Calculated properties

Crystal, Symmetry, Case, Functional, Remark, Result
"Ge(100)-(2×1), with one H on each dimer atom", -, "reaction Ge-H* + Ti(OiPr)4 → Ge-Ti(OiPr)3* + iPrOH (ligand exchange on a hydrogen-ended surface), 1.28 nm² cell", rev-vdW-DF2//r2SCAN+rVV10, not checked against measurements; crowded by its periodic images; the saddle may be that of another motion, energy barrier measured from the adsorbed state 0.71 eV; TS energy vs. separated reactants -0.03 eV; reverse barrier from the adsorbed products 0.31 eV
amorphous gallium-zinc oxide (2:1 Ga:Zn), -, "O atom (bonded to 2 Ga and 2 Zn; 2.10 Å from the defect) at interstitial H (charge +1; as a hydroxyl; nearest metals Ga at 2.3 Å, Zn at 2.6 Å, Zn at 2.6 Å, Ga at 3.0 Å and Zn at 3.3 Å)", HSE06 on r2SCAN geometries, "such values missed their lab check; a learned potential made the glass; the sign means little, as η is near 1", nuclear quadrupole coupling constant C_Q of ¹⁷O -3.52 MHz
amorphous SiO2 between Mo(110) electrodes with 1.8 more O per nm², -, "La on Si's site (3.9 Å into the amorphous SiO2 from the electrode's outer plane; nearest its centre are La at 0.0 Å, O at 2.2 Å and O at 2.2 Å) in a stack", PBEsol on r2SCAN geometries, "atoms' shifts narrowly missed their lab check; one small model of the interface; the stack has a lower, rebuilt form; includes a wider rearrangement of the stack; atoms move off their sites", "initial-state Si 2p BE with the defect minus that without it, for one atom 3.3 Å from the defect center -0.61 eV; initial-state O 1s BE with the defect minus that without it, for one atom 3.6 Å from the defect center 0.16 eV; initial-state Si 2p BE with the defect minus that without it, for one atom 3.7 Å from the defect center -1.05 eV; defect-induced initial-state O 1s binding-energy shift for one atom 3.7 Å from the defect center (lower-valued of 2 site types at that distance) -0.40 eV; defect-induced O 1s XPS binding energy shift in the initial-state approximation for the one atom of the higher-valued of 2 types located 3.7 Å from the center of the defect 0.38 eV; initial-state Mo 3d BE with the defect minus that without it, for one atom 3.9 Å from the defect center 0.01 eV"
amorphous indium-zinc oxide (1:1 In:Zn), -, "O atom (bonded to 3 In and 1 Zn; 3.06 Å from the defect) at an O vacancy holding one H (charge +1; as H on metal; the missing O was bonded to 2 In and 2 Zn; nearest metals Zn at 1.9 Å, In at 2.1 Å, Zn at 2.6 Å, In at 3.0 Å and In at 3.6 Å)", HSE06 on r2SCAN geometries, such values missed their lab check; a learned potential made the glass, nuclear quadrupole coupling constant C_Q of ¹⁷O -2.00 MHz
"freestanding Hf0.5Zr0.5O2 membrane with (010) faces and 6 cation layers, derived from the antipolar orthorhombic Pbca polymorph", -, "indices for lattice parameters 10.0, 5.2 and 5.1 Å, cation planes alternately Hf and Zr, ε_biaxial = +1.5%, pristine surfaces", LDA on r2SCAN+rVV10 geometries, not checked against measurements; it may have no barrier to the lower form; only metastable, "surface energy per unit area (mean of both faces, relative to the equally strained crystal) 1.77 J/m²; energy above the unstrained bulk P21/c phase 547.6 meV per cation; vacuum-level difference ΔE_vac between the two sides (absolute value) 0.03 eV"
atomic N adsorbate on Si(111) capped with one F per top Si atom, -, coverage of 0.87 × 10¹⁴ cm⁻², r2SCAN+rVV10, an idealized termination, "adsorption-induced change in vacuum level, ΔE_vac -0.14 eV; unsigned net spin moment of the adsorbate by Hirshfeld population analysis 0.04 Bohr magnetons"
"amorphous mixed oxide of indium, gallium and zinc in the atomic proportions 3:1:1", -, "In atom (bonded to 6 O; 3.92 Å from the defect) at interstitial H (charge +1; as a hydroxyl; nearest metals Zn at 2.3 Å, In at 2.6 Å, In at 2.6 Å, In at 2.6 Å and In at 3.0 Å)", LAK on r2SCAN geometries, "such values missed their lab check, which had only other elements; a learned potential made the glass; the structure isn't a minimum in HSE06; includes a lasting rearrangement of the glass", ¹¹⁵In C_Q -310 MHz
Sc2O3 (amorphous), -, "one He atom, most favorable site in one cell, center to nearest glass atom 2.48 Å before insertion, shortest contact after insertion 2.49 Å for He–Sc, no thermal motion", r2SCAN+rVV10, a learned potential made the glass, Bader charge on He -0.04 e; maximum displacement d_max of any glass atom 0.04 Å; E_strain (glass) 0.01 eV
polar orthorhombic (Pca21) HfO2 with Mg on 3.12% of the cation sites and Ta on 6.25% of the cation sites, -, "stress-free, one quasi-random Hf29Ta2MgO64 cell", r2SCAN+rVV10, not checked against measurements, a lattice parameter 5.224 Å; cell length b 5.004 Å; unit-cell parameter c 5.035 Å
"amorphous mixed oxide of indium, gallium and zinc in the atomic proportions 5:1:6", -, "In atom (bonded to 6 O at 2.08 to 2.37 Å), defect-free quenched configuration #7", LAK on r2SCAN geometries, "such values missed their lab check, which had only other elements; a learned potential made the glass", ¹¹⁵In C_Q 249 MHz
zircon-type ZrSiO4, -, "oxygen-site nitrogen, chemical potentials referenced to the elemental phases", hybrid DFT (HSE06), not checked against measurements, formation energy with the Fermi level at midgap 4.61 eV; preferred defect charge q with the electron chemical potential at mid-gap -1 e; formation energy at the VBM for charge state +4 -1.08 eV; formation energy at the VBM for charge state 0 5.36 eV; formation energy at the VBM for charge state -1 7.84 eV
adsorbate-free NiAl(110), -, "ordered monolayer of the thiol C11H24S (R-SH → RS* + ½ H2, R = undecyl), molecules packed at 3.46 per nm², 2 to a cell", BEEF-vdW on rev-vdW-DF2 geometries, this kind of calculation missed its lab check; such changes were mostly too negative, ΔΦ -0.98 eV
monoclinic indium gallium zinc oxide, P2/m, "gallium-site gold, Ga and Zn ordered in rows, charge -1, spin 1/2, about Cs symmetry, nucleus: Au with 5 O at 2.07 to 2.35 Å, part of the defect and with the most spin", DD-PBE0 on HSE06 geometries, -, Voronoi atomic spin population ρ 0.540 electrons
an SnS-type monolayer of SnS, -, "at -1% biaxial strain, in a form that is relaxed from a start with the two planes slid opposite ways, and the metals close together between the chalcogens, on the polar form's lattice", DFT (PBEsol), not checked against measurements, ΔE vs. the polar structure 453.33 meV per 4-atom cell
"the aqueous conversion of [In(C3H4N2)2(OH)(H2O)3]²⁺ (octahedral, singlet, ligand bound by 2 ring N, protonated at ring N ×2) to [In(C3H4N2)2(OH)(H2O)2]²⁺ (trigonal bipyramidal, singlet, ligand bound by 2 ring N, protonated at ring N ×2)", -, "balanced by liquid water; ligand, in any protonation state: pyrazole", LC-ωPBE-D3(BJ)/SMD//B3LYP-D4 with no outer waters, not checked against measurements, ΔG°(25 °C) 15.8 kJ mol⁻¹
alpha-cristobalite SiO2 (101) surface carrying 4.9 × 10¹⁴ single silanols/cm², -, "loss peak (mostly the O-H stretch of weakly hydrogen-bonded OH bonded to Si) in the infrared difference spectrum (after less before, reacting groups only, field normal to the surface, 20 cm-1 line width) of the step O-HfCl3* + H2O2 → O-HfCl2(OOH)* + HCl (earlier: HfCl4 binds at O-H and loses Cl as HCl), 1.6 nm² surface cell", r2SCAN+rVV10, such values missed their lab check in r2SCAN+rVV10; the product may have lower forms, vibrational frequency in the harmonic approximation 3777 cm⁻¹